Calculated properties

r2SCAN predicts that Sn3RhRu2Mg3 (P-62m) has a shortest Mg–Rh bond length of 2.61 Å, a shortest Mg–Ru bond length of 2.74 Å and a shortest Rh–Sn bond length of 2.84 Å. r2SCAN+rVV10 shifted to the HSE06 gap predicts that UY3Cs3Se8 (R-3m) has an ordinary refractive index at 589 nm of 2.30 and a refractive index along the c axis at 589 nm of 2.12. r2SCAN shifted to the HSE06 gap predicts that PaSc2NaS6 (R3) has a static index of refraction (electronic only) of 2.51, an ion-clamped dielectric constant of 6.29, a refractive index at 589 nm of 2.72, a Δn(λ → ∞) of 0.011, a birefringence value (Δn) at λ = 589 nm of 0.015 and an Abbe's number of 8.1. r2SCAN predicts that Sn2CoLa6S14 (P3) has a conduction-band density-of-states effective mass of 10 m_0, an effective conduction band density of states (300 K) of 8.4e+20 cm^-3, an energy separation to the next conduction band of the same spin of 0.60 eV, an absolute energy difference between the majority- and minority-spin conduction band edges of 0.87 eV, a hole effective mass m_p* of 4.6 m_0 and a m_h* (DOS) of 6.2 m_0. r2SCAN gives Sc4Mg3Ru (P4/mmm) an absorption cross section per particle volume (C_abs/V) for a small sphere immersed in water, 400 to 700 nm of 21 μm²/μm³ and an absorption cross section per particle volume (C_abs/V) for a small sphere immersed in water, 700 to 1350 nm of 6.2 μm²/μm³. r2SCAN+rVV10 predicts that SbN2Te2 (C2/m) has a Sb 5s partial density of states at the Fermi level per eV per Sb atom of 0.30, a Sb 5p partial density of states at the Fermi level per eV per Sb atom of 0.034, a N 2p partial density of states at the Fermi level per eV per N atom of 0.004, a Te 5s partial density of states at the Fermi level per eV per Te atom of 0.002 and a Te 5p partial density of states at the Fermi level per eV per Te atom of 0.74. r2SCAN gives Fe2TaB (Cmcm) a formation energy from the elements of -0.4 eV/atom. r2SCAN gives TiNbFe4 (P-3m1) a V/N of 14 Å³/atom. r2SCAN+rVV10 shifted to the HSE06 gap predicts that Gd2BaS4 (Pnma) has a computed E_onset − E_g of 0.58 eV, an energy at which direct absorption first reaches 10 per micrometre of 3.78 eV, a direct optical absorption coefficient α at λ = 589 nm of 0.00 per μm and an ideal solar cell efficiency η (thickness L = 0.5 μm, direct absorption) of 3.2 %. r2SCAN+rVV10 gives CsH2TeCl8 (P-1) an intraband plasma frequency of 0.74 eV, a root-mean-square Fermi velocity of 0.80 ×10⁵ m/s, an electrical resistivity times electron MFP of 75.7 ×10⁻¹⁶ Ω m², a lowest free-carrier plasma energy of 0.28 eV, a largest principal value of ω_p of 0.95 eV and a ρ_0λ along the best axis of 48.0 ×10⁻¹⁶ Ω m². r2SCAN shifted to the HSE06 gap gives ordered TiPtSn0.5Si0.5 (Pm) a static index of refraction (electronic only) of 3.99, an ion-clamped dielectric constant of 16.0, a refractive index at 589 nm of 5.46, a Δn(λ → ∞) of 0.020, a birefringence value (Δn) at λ = 589 nm of 0.152 and an energy at which direct absorption first reaches 1 per micrometre of 1.91 eV. r2SCAN gives Be2MgSrH8 (P-3) a m_h (∥ ab) of 1.7 m_0 and a c-axis hole effective mass of 1.3 m_0.